First-principles data

Crystal  Space group  Functional  N(EF) [per eV per atom]
PdSiTi₄  P4/mcc, no. 124  r²SCAN  0.63